Calculated properties

Crystal; Symmetry; Case; lab value; Functional; Remark; Result
hexagonal Mg₃Pd₂Ag₃(101̄0) slab; P6̄2m, no. 189; 18.8 Å film; -; r2SCAN+SOC; doubtful: it includes the strain energy of another functional's geometry; E_surf 1.27 J/m²
monoclinic antimony trisulfide (Sb₂S₃); P2₁/c, no. 14; As-on-Sb substitution (site 1 of 2), 1 in 16; -; r2SCAN+D3(BJ); -; "a 4.255 Å; b lattice parameter 9.806 Å; length of lattice vector c 13.11 Å; average distance from the impurity site to the 3 nearest atoms 2.286 Å; atomic volume change ΔΩ/Ω0 -0.624 %"
tetragonal Hf₅VNb₂Co₄; I4/mmm, no. 139; -; -; PBEsol+DMFT; -; "largest long-lived d-shell local moment in the paramagnetic state 0.957 μ_B; largest instantaneous d-shell moment m_inst 2.112 μ_B; quasiparticle mass enhancement 1.615"
tetragonal Mg₂ScCu(100) slab; I4/mmm, no. 139; 11.1 Å film; -; WC; doubtful: it includes the strain energy of another functional's geometry; E_surf 1.10 J/m²
orthorhombic Mn₂Fe₄GeGa; Amm2, no. 38; -; -; DFT-PBEsol; -; "crystal density 8.699 g cm⁻³; nearest-neighbor distance averaged over all atoms 2.448 Å; a 4.087 Å; b lattice parameter 5.068 Å; length of lattice vector c 8.766 Å; average distance between Mn and its 12 nearest neighbours 2.520 Å"
tetragonal Y₄IrAg₃(110) slab; P4/mmm, no. 123; 9.9 Å film; -; vdW-DF-C09; -; density of electronic states g(E) within roughly 0.2 eV on either side of the Fermi level 0.777 states/eV per atom
Ti4P3; I-43d; neutral N interstitial, 28-atom cell; -; r2SCAN+rVV10; -; density of electronic states g(E) within roughly 0.4 eV on either side of the Fermi level 0.605 states/eV per atom
monoclinic Sr₂ZnIn₂; C2/m, no. 12; Mg-on-Zn substitution, 1 in 6; -; DFT-PBEsol; -; density of electronic states g(E) within roughly 0.4 eV on either side of the Fermi level 0.680 states/eV per atom
orthorhombic RbK₂Cl₃; Immm, no. 71; Ba-on-K substitution, 25% Ba; -; DFT-r2SCAN; -; "a 4.643 Å; b lattice parameter 6.533 Å; length of lattice vector c 13.79 Å; average distance from the impurity site to the 6 nearest atoms 3.141 Å; atomic volume change ΔΩ/Ω0 6.165 %"
tetragonal Cs₂BaSrTe₂F₂; P4mm, no. 99; -; -; DFT-PBEsol; -; CBM effective mass 1.06 m_e
orthorhombic MgCd₂SeTe₂; Imm2, no. 44; -; -; M06-HF; -; "computed widest DOS gap near the Fermi level EF 6.507 eV; computed E_LUMO − E_HOMO 6.507 eV"
monoclinic AgSbSe₃; C2/m, no. 12; -; -; DFT-r2SCAN; -; computed bandgap energy 0.00 eV
rhombohedral CaBi₂RuO₆; R3, no. 146; Cd-on-Bi substitution (site 1 of 2), 1 in 6; -; AM05; -; "density of electronic states g(E) within roughly 0.4 eV on either side of the Fermi level 0.436 states/eV per atom; spin polarization near the Fermi level -31.50 %; total magnetic moment per cell 4.706 μ_B; largest local spin magnetic moment μ_spin 1.612 μ_B"
orthorhombic HfPd₂Cu(100) slab; Pmmn, no. 59; 9.1 Å film; -; DFT-HSE06; -; density of electronic states g(E) within roughly 0.2 eV on either side of the Fermi level 0.413 states/eV per atom
monoclinic BaZnIn; C2/m, no. 12; neutral missing Ba atom, 24-atom cell, from the pure elements; -; PET-MAD-S 1.6 (machine-learned potential); -; energy of formation 2.15 eV
hexagonal HoCd₂(112̄0) slab; P6/mmm, no. 191; 4.9 Å film; -; DFT-PBEsol; doubtful; "density of electronic states g(E) within roughly 0.2 eV on either side of the Fermi level 3.371 states/eV per atom; spin polarization near the Fermi level -63.30 %"
PbZr3O7; P21/m; P substituting for O (site 6 of 7), 1 in 28; -; DFT (LDA); -; "total magnetic moment per cell 1 μ_B; largest local spin magnetic moment μ_spin 0.558 μ_B"
Co3Ni; Pmmn; -; -; HSE12s; -; computed bandgap energy 0.00 eV
Pb4Cd2SnTe7; Cm; neutral Te vacancy (site 7 of 7), 42-atom cell, from the pure elements; -; DFT (LDA); doubtful: it includes the strain energy of another functional's geometry; energy of formation 2.32 eV
triclinic AgH₂SO₅; P1̄, no. 2; neutral missing H atom (site 1 of 2), 36-atom cell, from the pure elements; -; DFT-HSE06; doubtful: it includes the strain energy of another functional's geometry; energy of formation 1.28 eV
tetragonal HfNb₂Al₂; P4/mbm, no. 127; Hg-on-Al substitution, 1 in 12; -; r2SCAN-L; doubtful: it includes the strain energy of another functional's geometry; substitutional energy 2.16 eV
BaMgS2; Pmmn; -; -; DFT-PBEsol; -; frequency of the lowest Γ-point optical mode (negative values denote imaginary frequencies) 56.56 cm⁻¹
monoclinic HfZr₂Cr₂N₅; C2/m, no. 12; neutral missing Zr atom, 30-atom cell; -; DFT-PBEsol; -; "density of electronic states g(E) within roughly 0.4 eV on either side of the Fermi level 0.278 states/eV per atom; spin polarization near the Fermi level -5.01 %; total magnetic moment per cell 14.49 μ_B; largest local spin magnetic moment μ_spin 2.256 μ_B"
orthorhombic ZrTiNb₂Si₈; C222, no. 21; -; -; optB88-vdW; -; density of electronic states g(E) within roughly 0.4 eV on either side of the Fermi level 0.277 states/eV per atom
tetragonal RhPtNi₂; P4mm, no. 99; -; -; PET-OMat-S (machine-learned potential); -; V/N 12.9 Å³/atom
hexagonal Ti₅In(101̄0) slab; P6̄2m, no. 189; 4.4 Å film; -; DFT-HSE06; doubtful: it includes the strain energy of another functional's geometry; E_surf 2.29 J/m²
chalcopyrite ZnSnP2; I-42d; -; band gap = 1.45 eV (298 K); GW (G0W0@r2SCAN); -; "computed widest DOS gap near the Fermi level EF 1.630 eV; computed E_LUMO − E_HOMO 1.630 eV"
tetragonal La₂Pd₄AgSi₃; P4̄m2, no. 115; Cu-on-Pd substitution (site 2 of 3), 1 in 16; -; AM05; doubtful: it includes the strain energy of another functional's geometry; substitutional energy 1.01 eV
Fr2CuF5; P4/mmm; O substituting for F (5-fold site), 20% O; -; r2SCAN+D3(BJ); doubtful: the k-mesh, or the interpolation on it, may be too coarse; "total magnetic moment per cell 2.386 μ_B; largest local spin magnetic moment μ_spin 0.957 μ_B"
WC-type ZrSe; P-6m2; (11-20) surface, 5.3 Å film; -; DFT-r2SCAN; -; density of electronic states g(E) within roughly 0.2 eV on either side of the Fermi level 0.863 states/eV per atom
monoclinic MnFe₃Al₂B₄; Cm, no. 8; -; -; MVS; -; "density of electronic states g(E) within roughly 0.4 eV on either side of the Fermi level 0.391 states/eV per atom; spin polarization near the Fermi level -28.80 %; largest local spin magnetic moment μ_spin 2.186 μ_B"
tetragonal NbMoPt₁₄; P4/mmm, no. 123; neutral missing Pt atom (site 1 of 5), 32-atom cell, from the pure elements; -; DFT-HSE06; doubtful: it includes the strain energy of another functional's geometry; energy of formation 1.34 eV